Task: estimate the DFT (PBEsol) result for the V_As× defect (next to 3 Al and 1 In) in InAl2As3 (Cmc21, no. 36) (supercell size: 36 atoms) (remark: doubtful).
Answer: net spin moment of the cell 0.482 μB and largest spin moment on one atom 0.037 μB

Task: estimate the hybrid DFT (HSE06) result for the Co3Si (101) surface (I4/mcm, no. 140) (6.0-Å-thick slab).
Answer: density of states within about 0.2 eV of the Fermi level 0.173 states/eV per atom, spin polarisation near the Fermi level 26.33 % and largest spin moment on one atom 2.063 μB

Task: estimate the DFT (PBEsol) result for the (110) surface of FeRh5Pt4 (P4/mmm) (7.7 Å film) (remark: not the ground state).
Answer: net magnetic moment 0.27 μB per atom

Task: estimate the r2SCAN-L result for the (001) surface of B-Ta2O5 (C2/c) (8.1 Å film).
Answer: ionization potential 8.32 eV

Task: estimate the r2SCAN+SOC result for a neutral Pd vacancy in Zr2PdSi2 (Immm) (35-atom cell).
Answer: density of states within about 0.4 eV of the Fermi level 0.590 states/eV per atom

Task: estimate the DFT (r2SCAN) result for the ScMoB2 (010) surface (Amm2, no. 38) (8.1-Å-thick slab).
Answer: work function 3.55 eV

Task: estimate the hybrid DFT (HSE06) result for the CaLaPdAu (110) surface (F-43m, no. 216) (5.1-Å-thick slab).
Answer: work function 2.62 eV

Task: estimate the hybrid DFT (HSE06) result for the Bi_S defect (site 8 of 8) in Cd3HgS4 (P1, no. 1) (1 out of 16) (remark: doubtful).
Answer: net spin moment of the cell 1 μB and largest spin moment on one atom 0.283 μB

Q: What does HSEsol give for Sc3VRu4 (P4/mmm, no. 123)?
A: The density of states within about 0.4 eV of the Fermi level is 0.335 states/eV per atom.

Q: What does HSE12 give for SrZnBiH (P3m1, no. 156)?
A: The computed band gap is 1.33 eV.

Q: What does r2SCAN+SOC give for the Cu5Ge (100) surface (C2/m, no. 12) (3.8-Å-thick slab) (remark: doubtful)?
A: The work function is 4.12 eV.

Task: estimate the hybrid DFT (HSE06) result for the Sn_Al defect (site 4 of 5) in InAl5P3As3 (P3m1, no. 156) (with 20% tin).
Answer: density of states within about 0.4 eV of the Fermi level 0.212 states/eV per atom

Task: estimate the SevenNet-0 (machine-learned potential) result for the Ca2Au2AsSb (11-20) surface (P3m1, no. 156) (4.5-Å-thick slab).
Answer: surface energy 0.48 J/m²

Task: estimate the DFT (r2SCAN) result for Au5Ag6Sn (Immm, no. 71).
Answer: density of states within about 0.4 eV of the Fermi level 0.277 states/eV per atom

Q: What does DFT (r2SCAN) give for an atomically thin sheet of MgTeMoO6 (P21212, no. 18) (number of layers: 1)?
A: The hole mass (harmonic mean over directions) is 2.819 m_e.

Task: estimate the hybrid DFT (HSE06) result for Ba3Sr2Ca (Pm, no. 6).
Answer: computed band gap 0.00 eV